Simulation summary

r²SCAN ΔSCF on r²SCAN+rVV10 geometries predicts that a C atom (bonded to 3 H and C; C-C 1.53 Å) of intact adsorbed Ru(EtCp)2 on a-HfO₂ (6.7 F/nm²) (coverage 0.84 per nm²) (remark: not checked against measurements; one small patch, and a learned potential made the glass; the surface is metastable, as it has a lower form) has a core-level C 1s binding-energy shift (relative to C bonded to 3 H and C in gaseous Ru(EtCp)2) of 0.03 eV, an initial-state part of the C 1s shift (relative to C bonded to 3 H and C in gaseous Ru(EtCp)2) of 1.04 eV and a final-state (screening) part of the C 1s shift (relative to C bonded to 3 H and C in gaseous Ru(EtCp)2) of -1.01 eV.
B3LYP-D4/C-PCM with 12 explicit outer waters gives [Cu(C₃H₄N₂)₂(OH)(H₂O)₂]⁺(aq) (square pyramidal, doublet, ligand bound by 2 ring N, protonated at ring N ×2; ligand, in any protonation state: pyrazole) an average Cu–N(ring) bond length of 2.018 Å, a d_avg(Cu–OH) of 1.934 Å, a mean Cu–O(water) bond distance of 2.224 Å, a number of H-bonds donated to outer-shell waters of 7 and a n_HB accepted from outer-shell waters of 3.
transition-state theory on rev-vdW-DF2//r²SCAN+rVV10 predicts that the reaction N2H4 → NHNH2* + H* (dissociative adsorption) on Au(111) clean surface (1.16 nm² cell) (remark: r2SCAN+rVV10 missed its lab check on barriers) has a log10 k (s⁻¹) for barrier crossing from the adsorbed state, 300 °C of 1.3 and a log10 k (s⁻¹) for barrier crossing from the adsorbed state, 400 °C of 3.1.
r²SCAN+rVV10 predicts that the band of the torsion of OH bonded to Si (one mode per cell) at the reacting site before the step O-HfBr3* + NH3 → O-HfBr2(NH2)* + HBr (earlier: HfBr4 binds at O-H and loses Br as HBr) on hydroxylated α-cristobalite SiO₂(101) (single silanols, 4.9 OH/nm²) (1.6 nm² cell) (remark: not checked against measurements) has an I_IR per cell (E ⊥ surface) of 0.7 km/mol.